HSE06 gives Ni on Ti's site in anatase TiO2 (space group I41/amd) (charge +1, spin 1/2, about Cs symmetry) (remark: a lower, rearranged state exists) a total net spin on nickel atoms of -0.02 electrons, a total net spin on oxygen atoms of 1.05 electrons and a total net spin on titanium atoms of -0.03 electrons.

r2SCAN-D4//ωB97X-D3(BJ) predicts that the reactant complex (RC) for the insertion reaction TaI5 + SiHCl → Ta(SiHClI)I4 in the gas phase (spin singlet) (remark: not checked against measurements) has a ΔH(298 K) relative to separated reactants of -120.3 kJ mol⁻¹.

DD-r2SCAN gives Ge on Ga's site next to Mg on Ga's site in wurtzite GaN (space group P63mc) (in its lowest form at each charge) (remark: not checked against measurements) a V_rel (q = 0) of 1.5 Å³, a slope of the defect formation energy versus biaxial strain in the (001) plane (tensile positive) for charge state 0 of -46 meV/%, a strain sensitivity of the defect formation energy under [100] uniaxial tensile stress, signed minimum over orientations (q = 0) of -22 meV/% and a maximum ∂E_form/∂ε over orientations, uniaxial tension along [100] with lateral relaxation, charge state 0 of -12 meV/%.

PBE0-D3(BJ)//ωB97X-D3(BJ) gives the protonolysis reaction Mo(OH)2F4(g) + H2O(g) → Mo(OH)3F3(g) + HF(g) (remark: the same calculation in ωB97M-V missed its lab check on activation energies) an enthalpy of activation at 298 K (singlet pathway, from separated reactants) of 43.4 kJ mol⁻¹.

HSE06 on r2SCAN geometries gives an O atom (bonded to 1 Ga and 3 Zn; 2.91 Å from the defect) at interstitial H (charge -1; as H on metal; nearest metals Zn at 1.7 Å, Zn at 1.8 Å, Zn at 1.9 Å, Zn at 2.6 Å and Zn at 3.3 Å) in amorphous Ga-Zn oxide (Ga:Zn = 1:2) (remark: such values missed their lab check; a learned potential made the glass; usually not the lowest form at this charge) a NQCC C_Q for ¹⁷O of -2.80 MHz.

PBEsol ΔSCF on HSE06 geometries predicts that an O atom (bonded to 3 Al at 1.78 to 2.08 Å; 1.9 Å from the defect's centre; 2.5 Å into the amorphous Al2O3 from the interface at the C face (000-1) of 4H-SiC) at an O vacancy (charge +2; 2.1 Å into the amorphous Al2O3 from the interface at the C face (000-1) of 4H-SiC) in a stack of Al2O3 on 4H-SiC(0001) (remark: atoms' shifts narrowly missed their lab check; one small model of the interface; includes a wider rearrangement of the stack) has an O 1s BE shift (reference: mean peak position inside the amorphous Al2O3, defect absent) of 0.18 eV, an O 1s initial-state shift with respect to the average binding energy in the interior of the amorphous Al2O3 without the defect of 0.73 eV and a core-hole screening part of the oxygen 1s XPS peak shift from the mean position inside the defect-free amorphous Al2O3 layer of -0.55 eV.

r2SCAN+rVV10 predicts that the Ta(111)/wz-Al0.86B0.14N(0001)/Ta(111) heterostructure under short-circuit conditions (film of 8 cation monolayers, minority cations ordered in zigzag chains, bcc Ta strained in-plane to the film, single-domain) (remark: not checked against measurements; an electrode reconstructed; an interface reacted) has an E⊥ in the film (normal to the film plane, negative if opposing P) of -2.2 MV/cm.

r2SCAN+rVV10 gives polar o-ZrO2 with 6.25% of the cations replaced by Mg and 3.12% of the O sites left vacant as compensation (-2% biaxial strain relative to the polar phase's (001) plane, lowest-energy orientation for this phase, one Zr30Mg2O62 SQS cell) (remark: not checked against measurements) an energy with respect to the monoclinic-phase film of 2.7 meV per formula unit.

HISS predicts that In replacing Al near the interface of an amorphous Al2O3 layer on amorphous InGa3Zn2O8 (0.0 Å deep in the a-InGa3Zn2O8 layer measured from interface 2, bonded to 4 O) (remark: one site in one model; involves a charge at which the stack's own anions bond to each other; not converged with the cell's size; the same calculation in HSE06 missed its lab check) has an ε(+2/0) − E_VBM, a-InGa3Zn2O8 of 1.59 eV.

r2SCAN predicts that an O atom (bonded to 2 In, 1 Ga and 1 Zn; 2.22 Å from the defect) at interstitial H (charge +1; as a hydroxyl; nearest metals Zn at 2.4 Å, In at 2.5 Å, Zn at 2.7 Å, In at 2.7 Å and Ga at 3.0 Å) in amorphous phase of In-Ga-Zn-O with 2:1:3 cation stoichiometry (remark: such values missed their lab check; a learned potential made the glass; includes a lasting rearrangement of the glass) has a NQCC C_Q for ¹⁷O of -3.60 MHz and a quadrupolar asymmetry of 0.71.

ωB97M-V//ωB97X-D3(BJ) gives the gas-phase dissociation Sn(MeCp)2⁺ (rearranged) → Sn(MeCp) + MeCp⁺ (remark: not checked against measurements; a ground state's spin is unsure) a 0 K dissociation energy of 3.75 eV.

HSE06 gives the Zr_Al–N_O center in α-Al2O3 (charge +1, spin 1/2, about C1 symmetry, nucleus: Al with 5 O at 1.86 to 2.00 Å and 1 N at 1.91 Å, 1.91 Å from the atom with the most spin) a ²⁷Al quadrupolar coupling constant of -5.09 MHz, a η_EFG of 0.38, a ∫(ρ↑ − ρ↓) dV over the atom's Voronoi cell of 0.001 electrons, a local s-channel spin population (PAW-sphere projection) of -0.002 electrons, a spin-up minus spin-down p occupation in the atom's PAW sphere of -0.003 electrons and a d contribution to the site's PAW-sphere spin magnetisation of 0.001 electrons.

r2SCAN gives a Si dangling bond (backed by two Si and one O) near the interface of SiO2 on Si(001) under 1.5% biaxial compression (0.7 Å into the Si from interface 2, total charge 0, reaction: Si• + H2 → Si-H + H) (remark: one path at one site in one model; the released atom ends up bonded, not free; only H's modes are counted; the same calculation in HSE06 missed its lab check) a ZPE correction to the forward barrier (H) of -0.130 eV, a ΔZPE of the forward barrier for D of -0.092 eV, a ΔE_ZPE,rev (H) of -0.136 eV, a zero-point energy correction to the reverse barrier for deuterium of -0.096 eV, a ZPE correction to the reaction energy (H) of 0.006 eV and a ZPE correction to ΔE_rxn with D in place of H of 0.004 eV.

PBEsol predicts that Mo randomly substituted for Si in MoSi2 (space group I4/mmm, #139) (starting from ferromagnetic order, with defects on 9% of silicon positions, or 5.8 out of 100 sites in the crystal) (remark: run without spin, though such a defect may be magnetic; relaxed without spin) has an approximate relative contribution of molybdenum to the PDOS at EF of 88 % and an approximate relative contribution of silicon to the PDOS at EF of 12 %.

DD-RSH-CAM gives the Sr_Al defect in Al4AsSb3 (space group P-43m, #215) (ordered alloy) (remark: this method missed its lab check) a highest thermodynamically stable charge state of 0.00 e and a lowest stable net charge of -1 e.

r2SCAN-D4 on a saddle from the learned potential OrbMol-v2 predicts that the protonolysis reaction RuCl4(g) + HBr(g) → RuBrCl3(g) + HCl(g) (remark: not checked against measurements; DFT didn't confirm this saddle; a ground state's spin is unsure) has a singlet TS electronic energy with respect to the isolated reactants of 28.9 kJ mol⁻¹.

PBEsol predicts that O2Zr (space group P2_1/c, #14) (baddeleyite-type, a < b < c setting, β = 99°, relaxed (pure) shear on the (110)[00-1] slip system) has a τ_true at shear strain γ = 12.2% of 7.00 GPa.

r2SCAN+rVV10//rev-vdW-DF2 gives the reaction H2O* + Cl* → HCl* + OH* on Rh(100) (remark: the same calculation in rev-vdW-DF2 missed its lab check; only an estimate, as no saddle converged; a reactant or product has no intact minimum) an activation barrier with respect to the separately adsorbed reactants of 1.85 eV.

ωB97M-V/SMD//B3LYP-D4 gives the aqueous oxidation of the Si-H bond of SiH(SiH3)2-H (a cluster model of silicon) by H2O2 (6 further explicit waters, etchant at 1 mol/L, multistep oxidation) (remark: this method missed its lab check) a ΔG(separated reactants → reactant complex) at 25 °C of 29.8 kJ mol⁻¹, a first transition-state free energy referenced to the reactants at infinite separation (silicon–oxygen bond formation, 25 °C) of 107.4 kJ mol⁻¹, a ΔGIM relative to the sum of the isolated reactants (adduct intermediate, T = 25 °C) of 95.6 kJ mol⁻¹, a relative Gibbs energy of TS2 at 25 °C (forming H-O, breaking Si-H and O-O, transferring H, separated reactants = 0) of 145.4 kJ mol⁻¹ and a ΔG of the product complex vs. separated reactants (25 °C) of -380.9 kJ mol⁻¹.

r2SCAN gives an O atom (bonded to 3 Ga; 3.93 Å from the defect) at interstitial H (charge +1; as a hydroxyl; nearest metals Ga at 2.3 Å, Ga at 2.3 Å, Ga at 2.5 Å, Ga at 3.3 Å and Ga at 3.3 Å) in amorphous oxide of Ga and Zn in the atomic ratio 5:1 (remark: such values missed their lab check; a learned potential made the glass) a NQCC C_Q for ¹⁷O of 5.54 MHz and a quadrupolar asymmetry of 0.40.

LAK on r2SCAN geometries gives an O atom (bonded to 2 In and 2 Ga; 2.91 Å from the defect) at interstitial H (charge +1; as a hydroxyl; nearest metals In at 2.5 Å, In at 2.6 Å, In at 2.8 Å, Ga at 2.9 Å and In at 3.0 Å) in amorphous In-Ga oxide (In:Ga = 2:1) (remark: such values missed their lab check; a learned potential made the glass; includes a lasting rearrangement of the glass) a NQCC C_Q for ¹⁷O of 2.05 MHz.

PBEsol predicts that migration of the Ni interstitial in sinoite (N2OSi2) (path: the lowest for long-range travel along one line, charge +1) (remark: a rival form or path lies close; the supercell may bias an open shell's anisotropy; not checked against measurements) has a biaxial strain sensitivity of the activation energy for migration, (001) plane, tension positive of -62 meV/% and a dE_m/dε (uniaxial stress ∥ [100], tensile ε > 0) of 11 meV/%.

r2SCAN on HSE06 geometries predicts that the Ru_Ti defect in antiferrodistortive O3SrTi (charge +1, spin 3/2, about C1 symmetry, nucleus: O with 1 Ru at 1.94 Å, 1 Ti at 2.01 Å and 2 Sr at 2.67 to 2.74 Å, 1.94 Å from the atom with the most spin) (remark: some of the distortion may be the host's own; in a test radical the isotropic part was over 25% off the all-electron value) has a ¹⁷O hyperfine coupling (Axx + Ayy + Azz)/3 of -5.00 MHz and an anisotropic ¹⁷O hyperfine coupling constant b (A∥ = a + 2b) of 3.63 MHz.

PBEsol ΔSCF on r2SCAN+rVV10 geometries predicts that an O atom (in C3HCoNO4; bonded to C; accepting an H bond from O; one of 3 alike) of reacted Co(CO)3(NO) (turned into C3HCoNO4 (with H from the slab, on Si)) on Si(100)-(2×1), with one OH and one H on each dimer, and every OH on the same side of the row (coverage 0.85 per nm²) (remark: not checked against measurements; the surface is metastable, as it has a lower form; other products may be lower) has an EB(O 1s) − EB(O 1s, O bonded to C in Co(CO)3(NO) gas) of -2.67 eV.

rev-vdW-DF2 predicts that atomic F on the Si/Ti-terminated C54-TiSi2(131) surface (Miller indices for a < b < c, fluorine at 1.4 atoms/nm², most favourable site) (remark: this method missed its lab check on pure metals) has a ΔE_ads(F) referenced to HF(g) − ½ H2(g), exothermic negative of -2.05 eV.

RPBE + harmonic transition-state theory on rescaled rev-vdW-DF2 geometries and vibrations gives inward diffusion of O at the Si/Ti-terminated Ti5Si3(0001) surface (the most weakly bound atom of an adsorbed layer of 4.2 O atoms/nm² (2 per cell), with the others left on the surface, from its most stable site on the surface to that up to 2.15 Å deep) (remark: not checked against measurements; the saddle leads to a state with another adatom moved) a log₁₀ k (T = 200 °C, k in s⁻¹) of -0.1, a log₁₀ k (T = 300 °C, k in s⁻¹) of 2.2 and a log₁₀ k (T = 400 °C, k in s⁻¹) of 3.7.

r2SCAN predicts that planar-constrained hexagonal h-AlN with 25% of the cations replaced by Sr and 25% by Ti (0 GPa, Al24Sr12Ti12N48 quasirandom supercell, single configuration) (remark: the same calculation in HSE06 missed its lab check) has a theoretical band-gap energy (counting any defect levels) of 0.9 eV.

r2SCAN+rVV10//rev-vdW-DF2 gives atomic I adsorbed on Al-terminated γ-TiAl(110) precovered with 7.3 I per nm² (in-plane cell area 1.37 nm²) (remark: the same calculation in rev-vdW-DF2 missed its lab check on clean surfaces; the surface itself rearranges; the layer has a lower arrangement that the search missed; the search may have missed a lower arrangement of the layer; may include a further rebuilding of the surface; the slab's lower magnetic state isn't used) an Ead (negative = bound) of -2.24 eV.

r2SCAN predicts that the V_As–Si_Ga center in zinc-blende AsGa (space group F-43m, #216) (most stable geometry for each charge state) has a V_rel (q = 0) of -16.9 Å³, a minimum dE_f/dε over defect orientations for biaxial tensile strain in the (001) plane, charge state 0 of 42 meV/%, a maximum dE_f/dε over defect orientations for biaxial tensile strain in the (001) plane, charge state 0 of 178 meV/%, a strain sensitivity of the defect formation energy under [110] uniaxial tensile stress, signed minimum over orientations (q = 0) of -6 meV/% and a maximum ∂E_form/∂ε over orientations, uniaxial tension along [110] with lateral relaxation, charge state 0 of 160 meV/%.

rev-vdW-DF2//r2SCAN+rVV10 predicts that the reaction O-H* + Ta(NMe2)5 → O-Ta(NMe2)4* + HNMe2 (first ligand exchange) on hydroxylated wz-ZnO ((10-10)) with surface densities of 3.0 terminal OH, 3.0 bridging OH and 3.0 H2O per nm² (A = 1.34 nm² per surface cell) (remark: r2SCAN+rVV10 missed its lab check on barriers; a barrierless path may exist; crowded by its periodic images) has an activation energy from the adsorbed state of 0.05 eV, an ETS relative to separated reactants of -0.63 eV and an energy barrier of the reverse surface reaction, from adsorbed products of 0.32 eV.

HSE06 on r2SCAN geometries gives C_As at the As core of the 90° Shockley partial dislocation in AsB (space group F-43m, #216) (Burgers vector 1/6⟨112⟩, line along ⟨110⟩, glide plane (111), core structure: glide set, with the double-period reconstruction, one defect per 13.5 Å of line) (remark: the same calculation in r2SCAN missed its lab check in Si; includes the potential of a charged line, which depends on the cell) a segregation energy to the dislocation for charge state -1, sign chosen so that positive means attraction of 1.31 eV.

LAK with a full core hole on r2SCAN geometries gives an O atom (neighbours Zn at 1.96 Å (which has 4 O), Zn at 2.01 Å (5 O), In at 2.09 Å (5 O), In at 2.52 Å (6 O)) in amorphous In-Zn oxide (In:Zn = 2:1) (defect-free, quenched sample 2, 1 eV broadening, energy scale calibrated to ZnO's measured peak) (remark: not checked against measurements; a learned potential made the glass) a maximum cross section σ_max of the sole O K-edge absorption peak of 1.08 Mb.